Computed values

compound  space group  system  theory  remark  energy relative to its best terrace site [eV]
nickel monoaluminide (NiAl)  Pm-3m  atomic O_ads on the (110) face, unreconstructed vicinal (5 4 -1) surface, steps along [1-11], 10.5 Å terraces, one O per 9.9 Å of step, O at the step bonded to 1 step-edge Al, 1 step-foot Al and 1 step-edge Ni  r2SCAN+rVV10 on rescaled PBEsol geometries  not checked against measurements  -0.28